Computed values

Q: What does SevenNet-l3i5 (machine-learned potential) give for InAl3P4 [P-43m] (under biaxial strain of +1% in the (001) plane)?
A: The cell volume per atom is 22.4 Å³/atom.